DFT results

| formula | symmetry | case | method | lattice thermal conductivity κL [W/m-K] | kL (no isotope scattering) [W/m-K] | lattice thermal conductivity of a polycrystal with 100 nm grains [W/m-K] | lattice thermal diffusivity [mm²/s] | ρc_v [MJ/(m³ K)] | heat-capacity-weighted anharmonic phonon linewidth as a percentage of frequency |
|---|---|---|---|---|---|---|---|---|---|
| In7Te10 | R32 | at 300 K | r²SCAN+rVV10 | 0.57 | 0.57 | 0.36 | 0.52 | 1.11 | 2.3 |